{"formula": "Rb3CdH5", "sg": "I4/mcm", "case": "(001) in-plane biaxial strain of +1.6%", "xc": "PET-MAD-S 1.6 (machine-learned potential)", "V/N [A^3/atom]": 21.5}
{"formula": "Sc4Se3S", "sg": "Pm-3m", "xc": "PBEsol", "V/N [A^3/atom]": 19.0}
{"formula": "Cu2CdGeS2Se2", "sg": "Fmm2", "xc": "SevenNet-l3i5 (machine-learned potential)", "V/N [A^3/atom]": 22.1}
{"formula": "NbRuPtAl", "sg": "I-4m2", "xc": "r2SCAN", "V/N [A^3/atom]": 15.1}
{"formula": "Sn3Ge5", "sg": "Pmm2", "xc": "OFR2", "V/N [A^3/atom]": 26.6}
{"formula": "CIN", "sg": "R3m", "xc": "r²SCAN+D3(BJ)", "V/N [A^3/atom]": 25.7}
{"formula": "NaLiZnSe2", "sg": "P3m1", "xc": "PBEsol", "V/N [A^3/atom]": 20.5}
{"formula": "CdBe4S2Se3", "sg": "Imm2", "case": "-1.5% uniaxial strain along [010]", "xc": "LDA", "V/N [A^3/atom]": 17.1}